Within HSE06 hybrid DFT, Cd2MnO4 (Pbam) is found to have a calculated direct gap Eg^dir of 3.01 eV and a calculated band-gap energy (incl. SOC) of 2.54 eV.
rhombohedral KNbO3 (R3m) was studied in the study of doping limits (r2SCAN, against HSE06's band edges), where its p-type doping limit above the VBM equals 1.15 eV and its n-type dopability limit below the conduction-band minimum (CBM) equals -0.94 eV.
Within r2SCAN meta-GGA, Hg16Cd15PdO16Se16 (P1) is found to have a density of 7.94 g/cm^3, an E_compound − E_competing phases of 158 meV per atom and an energy of cohesion of 2.36 eV/atom.
Sr2BiH (P4/nmm) was studied in r2SCAN+rVV10, where its formation enthalpy equals -1.01 eV/atom.
Within r2SCAN meta-GGA, a MgNiSb2(02-21) slab (P-3m1, trigonal) (spin polarisation off) is found to have a surface energy of 0.57 J/m².
Within r2SCAN+rVV10, NaEu2Zn (P4/mmm, tetragonal) is found to have a shear modulus μ of 12 GPa and a Young's modulus (Y) of 30 GPa.
Within r2SCAN+rVV10, against HSE06's band edges, a Si_{S} center in ordered GeSe0.25S0.75 (P-1, triclinic) is found to have an EC − ED of 1.35 eV.
InGe26Te27 (Fm-3m) (no spin) was studied in HSEsol, where its atomic volume equals 26.0 A^3/atom.